First-principles data

* Se_N substitutional at an N dangling-bond site with two Si and one Ga neighbour, near a Si3N4/polar-face Al0.25Ga0.75N interface, 1.3 Å into the amorphous Si3N4 from interface 1, the metal face, (0001), of Al0.25Ga0.75N against Si3N4: HSE06 (remark: one site in one model; shallow levels aren't counted; the defect moves or rebonds away from this site) thermodynamically stable charge state for EF at the Al0.25Ga0.75N valence band maximum 2 e, stable charge state for the Fermi level at the Al0.25Ga0.75N conduction band minimum 0.00 e
* O vacancy near the interface of SiO2 deposited on the polar faces of Al0.25Ga0.75N, 4.7 Å into the amorphous SiO2 from interface 2, the N face, (000-1), of Al0.25Ga0.75N against SiO2, at a site bonded to 2 Si: TASK (remark: one site in one model; shallow levels aren't counted; its rebonding leaves an atom further out short of a bond) thermodynamically stable charge state for EF at the Al0.25Ga0.75N valence band maximum 2 e, stable charge state for the Fermi level at the Al0.25Ga0.75N conduction band minimum 0.00 e